Compound  Symmetry  System  Method  Remark  Result
SnPbSi  #8  constrained to the SnGeSi lattice  DFT-PBEsol  -  mean distance to the nearest neighbour 2.388 Å; mean distance from the Pb site to its 4 nearest neighbours 2.645 Å
Sb2SeTe2  #166  constrained to the Ga2SeTe2 lattice  PBE+D3(BJ)  -  mean distance to the nearest neighbour 2.835 Å; mean distance from the Sb site to its 6 nearest neighbours 2.841 Å
C14 Laves phase ThMn2  -  strained +3% in shear between [0001] and [1-100]  DFT-r2SCAN  -  mean distance to the nearest neighbour 2.875 Å; shortest distance from Mn to its first shell of neighbours 2.685 Å; longest distance from Mn to its first shell of neighbours 3.344 Å
rutile tin(IV) oxide  -  strained +1.2% in shear between [001] and [100]  DFT-PBEsol  -  mean distance to the nearest neighbour 2.067 Å; shortest distance from Sn to its first shell of neighbours 2.067 Å; longest distance from Sn to its first shell of neighbours 2.078 Å
VSSe  -  sheet, constrained to the TiSSe lattice  DFT-PBEsol  -  mean distance to the nearest neighbour 2.408 Å; height between the outermost atoms 2.856 Å; mean distance from the V site to its 6 nearest neighbours 2.436 Å
silicon(IV) oxide  #74  +1.6% (100) biaxial strain, out-of-plane dimension fixed  DFT-PBE  -  mean distance to the nearest neighbour 1.633 Å; shortest distance from O to its first shell of neighbours 1.631 Å; longest distance from O to its first shell of neighbours 1.636 Å
In4GaP5  #44  +3% uniaxial deformation along [001], cell otherwise fixed  DFT-PBEsol  -  mean distance to the nearest neighbour 2.494 Å; shortest distance from In to its first shell of neighbours 2.552 Å; longest distance from In to its first shell of neighbours 2.579 Å
MoSeTe  -  sheet, isotropic in-plane strain of +1.5%  DFT-PBE  -  mean distance to the nearest neighbour 2.622 Å; height between the outermost atoms 3.442 Å; shortest distance from Te to its first shell of neighbours 2.727 Å; longest distance from Te to its first shell of neighbours 2.727 Å
Cs2CuBiCl6  #225  constrained to the Cs2CuInCl6 lattice  DFT-PBEsol  -  mean distance to the nearest neighbour 2.652 Å; mean distance from the Bi site to its 6 nearest neighbours 2.664 Å
BaSrHfTiO6  #47  +1% (001) biaxial strain, out-of-plane dimension fixed  DFT-PBE  -  mean distance to the nearest neighbour 2.195 Å; shortest distance from Hf to its first shell of neighbours 2.075 Å; longest distance from Hf to its first shell of neighbours 2.105 Å
Mn6RuPtN2  #123  +1.5% (001) biaxial strain, out-of-plane dimension fixed  DFT-PBEsol  doubtful  mean distance to the nearest neighbour 2.067 Å; shortest distance from Mn to its first shell of neighbours 1.907 Å; longest distance from Mn to its first shell of neighbours 1.925 Å
Ge4OS3  #6  -2.4% uniaxial deformation along [010], cell otherwise fixed  rev-vdW-DF2  -  mean distance to the nearest neighbour 2.253 Å; shortest distance from Ge to its first shell of neighbours 1.975 Å; longest distance from Ge to its first shell of neighbours 2.547 Å
delta-Pd2Al3  -  +3% (11-20) biaxial strain, out-of-plane dimension fixed  DFT-PBEsol  -  mean distance to the nearest neighbour 2.591 Å; shortest distance from Pd to its first shell of neighbours 2.582 Å; longest distance from Pd to its first shell of neighbours 3.003 Å
InGaCdO4  R3m  on the lattice of InGaZnO4  DFT-PBEsol  -  mean distance to the nearest neighbour 1.966 Å; mean distance from the Cd site to its 4 nearest neighbours 2.086 Å
ZnAl2S4  Fd-3m  +1.6% uniaxial strain along [110], other dimensions held  DFT-PBE  -  mean distance to the nearest neighbour 2.386 Å; shortest distance from Al to its first shell of neighbours 2.432 Å; longest distance from Al to its first shell of neighbours 2.447 Å
Cd5Al3  #38  -1.5% (001) biaxial strain, out-of-plane dimension fixed  DFT-PBEsol  -  mean distance to the nearest neighbour 2.772 Å; shortest distance from Cd to its first shell of neighbours 2.796 Å; longest distance from Cd to its first shell of neighbours 3.146 Å
VMoSSe3  P3m1  on the lattice of WMoSSe3  rVV10  -  mean distance to the nearest neighbour 2.505 Å; mean distance from the V site to its 6 nearest neighbours 2.516 Å
In3GaTe2Se2  #156  +1.6% (0001) biaxial strain, out-of-plane dimension fixed  PBE+D3(BJ)  -  mean distance to the nearest neighbour 2.725 Å; shortest distance from In to its first shell of neighbours 2.648 Å; longest distance from In to its first shell of neighbours 2.832 Å
In2GaAs2Sb  #156  strained +5.4% in shear between [1-100] and [0001]  DFT-PBEsol  -  mean distance to the nearest neighbour 2.582 Å; shortest distance from As to its first shell of neighbours 2.470 Å; longest distance from As to its first shell of neighbours 2.649 Å
PbSi5Ge6  #156  +2% uniaxial deformation along [0001], cell otherwise fixed  DFT-PBE  -  mean distance to the nearest neighbour 2.476 Å; shortest distance from Ge to its first shell of neighbours 2.430 Å; longest distance from Ge to its first shell of neighbours 2.850 Å
La2AuAgAl6  #99  +2% uniaxial deformation along [010], cell otherwise fixed  DFT-PBEsol  -  mean distance to the nearest neighbour 2.678 Å; shortest distance from Al to its first shell of neighbours 2.499 Å; longest distance from Al to its first shell of neighbours 2.723 Å
sodium yttrium tetrafluoride  #166  +1.5% uniaxial deformation along [0001], cell otherwise fixed  DFT-PBE  -  mean distance to the nearest neighbour 2.277 Å; shortest distance from Y to its first shell of neighbours 2.158 Å; longest distance from Y to its first shell of neighbours 2.334 Å
indium(II) telluride  -  sheet, constrained to the InSe lattice  DFT-PBE  -  mean distance to the nearest neighbour 2.811 Å; height between the outermost atoms 5.890 Å; mean distance from the Te site to its 3 nearest neighbours 2.819 Å
ThGa  #62  +1.5% uniaxial deformation along [001], cell otherwise fixed  DFT-r2SCAN  -  mean distance to the nearest neighbour 2.884 Å; shortest distance from Th to its first shell of neighbours 3.134 Å; longest distance from Th to its first shell of neighbours 3.326 Å